0.5 ML O(3-fold hollow)/Mo(110)-(2×1), surface Mo atom (bonded to 10 Mo, and to Cl and Hf of the adsorbate; 1.1 Å below the adsorbate-free surface's top heavy atom) beside the adsorbed product of the step HfCl4 → HfCl3* + Cl*, adsorbate coverage of 0.89 per nm²
functional: RPBE ΔSCF on r²SCAN+rVV10 geometries
remark: its lab check passed, but had no case like this; the product may have lower forms
Mo 3d5/2 core-level binding energy (CLBE, Fermi-level reference, aligned to one measured peak): 227.73 eV
Mo 3d5/2 BE shift from the substrate signal: -0.17 eV